Computed values

[ReOF₅(H₂O)] in aqueous solution (pentagonal bipyramidal, singlet) was studied in ωB97M-V/SMD//B3LYP-D4 with no outer waters, where its minimum rhenium–fluorine Wiberg bond index equals 0.54, its greatest Wiberg index W(Re–F) equals 0.67, its WBI for the terminal Re–oxo bond equals 1.91 and its Wiberg bond index for Re–O(aqua) equals 0.40.